Calculated properties

When an O atom (bonded to 1 In, 1 Ga and 1 Zn; to 2 In, 1 Ga and 1 Zn without the defect; 2.95 Å from the defect) at an O vacancy (charge 0; the missing O was bonded to 2 In and 2 Zn; nearest metals In at 1.4 Å, Zn at 1.8 Å, In at 2.4 Å, Zn at 2.8 Å and In at 3.8 Å) in amorphous InGaZnO4 is calculated with DFT-r2SCAN (remark: not checked against measurements; a learned potential made the glass; with the core hole its sign may differ), the initial-state O 1s core-level binding energy shift relative to the O average in the defect-free film is -0.55 eV and the initial-state O 1s core-level binding energy shift relative to the same atom in the defect-free structure is -0.56 eV.
When an O atom (bonded to 3 In; 3.85 Å from the defect) at an O vacancy (charge +2; the missing O was bonded to 3 In; nearest metals In at 2.3 Å, In at 2.6 Å, In at 2.6 Å, Zn at 2.9 Å and In at 2.9 Å) in a-InGaZnO (In:Ga:Zn = 5:1:3) is calculated with DFT-r2SCAN (remark: not checked against measurements; a learned potential made the glass; without the cell's charged background, about 0.2 eV higher per unit of positive charge; with the core hole its sign may differ), the initial-state O 1s core-level binding energy shift relative to the O average in the defect-free film is -0.06 eV and the initial-state O 1s core-level binding energy shift relative to the same atom in the defect-free structure is 0.03 eV.
When an O atom (bonded to 4 Zn; 3.26 Å from the defect) at an O vacancy holding one H (charge -1; as H on metal; the missing O was bonded to 4 Zn; nearest metals Zn at 1.1 Å, Zn at 1.6 Å, Zn at 2.2 Å, Zn at 3.2 Å and Zn at 3.3 Å) in a-InGaZnO (In:Ga:Zn = 1:1:4) is calculated with DFT-r2SCAN (remark: not checked against measurements; a learned potential made the glass; metals trap two of the electrons, and in HSE06 such forms are almost never as stable as charge +1; includes a lasting rearrangement of the glass; without the cell's charged background, about 0.2 eV higher per unit of positive charge; with the core hole its sign may differ), the initial-state O 1s core-level binding energy shift relative to the O average in the defect-free film is 0.26 eV and the initial-state O 1s core-level binding energy shift relative to the same atom in the defect-free structure is -0.02 eV.
When an O atom (bonded to 2 In and 2 Zn; 3.53 Å from the defect) at an O vacancy (charge +2; the missing O was bonded to 2 In and 2 Zn; nearest metals Zn at 2.2 Å, Zn at 2.4 Å, In at 2.5 Å, In at 2.7 Å and Ga at 2.9 Å) in amorphous In-Ga-Zn oxide (In:Ga:Zn = 2:1:1) is calculated with DFT-r2SCAN (remark: not checked against measurements; a learned potential made the glass; includes a lasting rearrangement of the glass; without the cell's charged background, about 0.2 eV higher per unit of positive charge; with the core hole its sign may differ), the initial-state O 1s core-level binding energy shift relative to the O average in the defect-free film is -0.12 eV and the initial-state O 1s core-level binding energy shift relative to the same atom in the defect-free structure is 0.12 eV.
We ran DFT-r2SCAN on an O atom (bonded to 3 In and 1 Zn; to 2 In and 1 Zn without the defect; 3.03 Å from the defect) at interstitial H (charge -1; as a hydroxyl; nearest metals In at 2.6 Å, In at 2.6 Å, Zn at 2.7 Å, In at 2.7 Å and In at 2.9 Å) in In-Zn-O in the amorphous phase (In:Zn at. ratio 1:1) (remark: not checked against measurements; a learned potential made the glass; it may ionize in a larger cell; metals trap two of the electrons, and in HSE06 such forms are almost never as stable as charge +1; without the cell's charged background, about 0.2 eV higher per unit of positive charge; with the core hole its sign may differ) and found that its initial-state O 1s core-level binding energy shift relative to the O average in the defect-free film is 0.23 eV and its initial-state O 1s core-level binding energy shift relative to the same atom in the defect-free structure is -0.07 eV.
When an O atom (bonded to 3 In; to 4 In without the defect; 2.57 Å from the defect) at an O vacancy holding two H (charge +2; as one H on metal and a hydroxyl; the missing O was bonded to 3 In; nearest metals In at 1.8 Å, In at 2.5 Å, In at 2.7 Å, Zn at 3.3 Å and In at 3.5 Å) in a-InGaZnO (In:Ga:Zn = 3:1:1) is calculated with DFT-r2SCAN (remark: not checked against measurements; a learned potential made the glass; without the cell's charged background, about 0.2 eV higher per unit of positive charge; with the core hole its sign may differ), the initial-state O 1s core-level binding energy shift relative to the O average in the defect-free film is 0.03 eV and the initial-state O 1s core-level binding energy shift relative to the same atom in the defect-free structure is -0.16 eV.
When an O atom (bonded to 1 In and 3 Zn; 3.10 Å from the defect) at an O vacancy holding one H (charge +1; as H on metal; the missing O was bonded to 2 Ga and 1 Zn; nearest metals Ga at 1.9 Å, Zn at 1.9 Å, Ga at 2.4 Å, Ga at 3.7 Å and Zn at 3.9 Å) in a-InGaZnO (In:Ga:Zn = 1:3:2) is calculated with DFT-r2SCAN (remark: not checked against measurements; a learned potential made the glass; without the cell's charged background, about 0.2 eV higher per unit of positive charge; with the core hole its sign may differ), the initial-state O 1s core-level binding energy shift relative to the O average in the defect-free film is 0.08 eV and the initial-state O 1s core-level binding energy shift relative to the same atom in the defect-free structure is 0.17 eV.
We ran DFT-r2SCAN on an O atom (bonded to 2 Ga and 2 Zn; 3.37 Å from the defect) at interstitial H (charge -1; as a hydroxyl; nearest metals Ga at 2.4 Å, Zn at 2.5 Å, Zn at 2.5 Å, Zn at 2.6 Å and Zn at 3.0 Å) in amorphous Ga-Zn oxide (Ga:Zn = 1:2) (remark: not checked against measurements; a learned potential made the glass; it may ionize in a larger cell; metals trap two of the electrons, and in HSE06 such forms are almost never as stable as charge +1; without the cell's charged background, about 0.2 eV higher per unit of positive charge; with the core hole its sign may differ) and found that its initial-state O 1s core-level binding energy shift relative to the O average in the defect-free film is 0.18 eV and its initial-state O 1s core-level binding energy shift relative to the same atom in the defect-free structure is 0.17 eV.
We ran DFT-r2SCAN on an O atom (bonded to 2 In and 2 Zn; 3.40 Å from the defect) at an O vacancy holding one H (charge -1; as H on metal; the missing O was bonded to 3 In and 1 Zn; nearest metals Zn at 1.9 Å, In at 2.2 Å, In at 2.6 Å, In at 3.1 Å and Zn at 3.7 Å) in a-InGaZnO (In:Ga:Zn = 1:1:2) (remark: not checked against measurements; a learned potential made the glass; metals trap two of the electrons, and in HSE06 such forms are almost never as stable as charge +1; includes a lasting rearrangement of the glass; without the cell's charged background, about 0.2 eV higher per unit of positive charge; with the core hole its sign may differ) and found that its initial-state O 1s core-level binding energy shift relative to the O average in the defect-free film is -0.02 eV and its initial-state O 1s core-level binding energy shift relative to the same atom in the defect-free structure is -0.01 eV.
We ran DFT-r2SCAN on an O atom (bonded to 2 Ga and 1 Zn; 3.14 Å from the defect) at interstitial H (charge +1; as a hydroxyl; nearest metals Ga at 2.4 Å, Ga at 2.7 Å, In at 2.7 Å, Zn at 2.8 Å and Ga at 2.9 Å) in a-InGaZnO (In:Ga:Zn = 2:3:1) (remark: not checked against measurements; a learned potential made the glass; without the cell's charged background, about 0.2 eV higher per unit of positive charge; with the core hole its sign may differ) and found that its initial-state O 1s core-level binding energy shift relative to the O average in the defect-free film is -0.30 eV and its initial-state O 1s core-level binding energy shift relative to the same atom in the defect-free structure is 0.26 eV.
When an O atom (bonded to 1 In and 2 Ga; 2.83 Å from the defect) at interstitial H (charge +1; as a hydroxyl; nearest metals In at 2.7 Å, Ga at 2.7 Å, In at 2.7 Å, Ga at 2.8 Å and In at 2.9 Å) in In-Ga-O in the amorphous phase (In:Ga at. ratio 1:1) is calculated with DFT-r2SCAN (remark: not checked against measurements; a learned potential made the glass; includes a lasting rearrangement of the glass; without the cell's charged background, about 0.2 eV higher per unit of positive charge; with the core hole its sign may differ), the initial-state O 1s core-level binding energy shift relative to the O average in the defect-free film is 0.46 eV and the initial-state O 1s core-level binding energy shift relative to the same atom in the defect-free structure is 0.03 eV.
When an O atom (bonded to 1 In, 1 Ga and 1 Zn; 3.52 Å from the defect) at interstitial H (charge -1; as a hydroxyl; nearest metals Ga at 2.5 Å, Zn at 2.7 Å, In at 2.7 Å, Zn at 3.1 Å and In at 3.2 Å) in amorphous In-Ga-Zn oxide (In:Ga:Zn = 4:1:1) is calculated with DFT-r2SCAN (remark: not checked against measurements; a learned potential made the glass; it may ionize in a larger cell; metals trap two of the electrons, and in HSE06 such forms are almost never as stable as charge +1; without the cell's charged background, about 0.2 eV higher per unit of positive charge; with the core hole its sign may differ), the initial-state O 1s core-level binding energy shift relative to the O average in the defect-free film is -0.15 eV and the initial-state O 1s core-level binding energy shift relative to the same atom in the defect-free structure is -0.08 eV.
We ran DFT-r2SCAN on an O atom (bonded to 1 In and 3 Zn; 2.72 Å from the defect) at an O vacancy (charge +2; the missing O was bonded to 1 In and 3 Zn; nearest metals Zn at 2.1 Å, In at 2.2 Å, Zn at 2.3 Å, Zn at 2.4 Å and In at 3.4 Å) in In-Zn-O in the amorphous phase (In:Zn at. ratio 1:3) (remark: not checked against measurements; a learned potential made the glass; includes a lasting rearrangement of the glass; without the cell's charged background, about 0.2 eV higher per unit of positive charge; with the core hole its sign may differ) and found that its initial-state O 1s core-level binding energy shift relative to the O average in the defect-free film is 0.36 eV and its initial-state O 1s core-level binding energy shift relative to the same atom in the defect-free structure is 0.44 eV.
When an O atom (bonded to 3 Ga; 2.55 Å from the defect) at an O vacancy holding one H (charge -1; as H on metal; the missing O was bonded to 3 Ga; nearest metals Ga at 1.6 Å, Ga at 1.8 Å, Ga at 2.1 Å, Ga at 3.4 Å and Ga at 3.4 Å) in amorphous Ga-Zn oxide (Ga:Zn = 5:1) is calculated with DFT-r2SCAN (remark: not checked against measurements; a learned potential made the glass; metals trap two of the electrons, and in HSE06 such forms are almost never as stable as charge +1; without the cell's charged background, about 0.2 eV higher per unit of positive charge; with the core hole its sign may differ), the initial-state O 1s core-level binding energy shift relative to the O average in the defect-free film is 0.05 eV and the initial-state O 1s core-level binding energy shift relative to the same atom in the defect-free structure is 0.08 eV.
We ran DFT-r2SCAN on an O atom (bonded to 2 In and 1 Ga; 3.82 Å from the defect) at an O vacancy (charge 0; the missing O was bonded to 1 In and 2 Ga; nearest metals In at 1.7 Å, Ga at 1.8 Å, Ga at 2.5 Å, Ga at 3.3 Å and In at 3.4 Å) in amorphous In-Ga oxide (In:Ga = 2:1) (remark: not checked against measurements; a learned potential made the glass; includes a lasting rearrangement of the glass; with the core hole its sign may differ) and found that its initial-state O 1s core-level binding energy shift relative to the O average in the defect-free film is -0.23 eV and its initial-state O 1s core-level binding energy shift relative to the same atom in the defect-free structure is -0.14 eV.
When an O atom (bonded to 2 In and 1 Ga; 3.60 Å from the defect) at interstitial H (charge +1; as a hydroxyl; nearest metals Zn at 2.3 Å, Zn at 2.5 Å, In at 2.7 Å, Ga at 2.9 Å and Ga at 3.0 Å) in a-InGaZnO (In:Ga:Zn = 2:2:1) is calculated with DFT-r2SCAN (remark: not checked against measurements; a learned potential made the glass; includes a lasting rearrangement of the glass; without the cell's charged background, about 0.2 eV higher per unit of positive charge; with the core hole its sign may differ), the initial-state O 1s core-level binding energy shift relative to the O average in the defect-free film is -0.59 eV and the initial-state O 1s core-level binding energy shift relative to the same atom in the defect-free structure is 0.25 eV.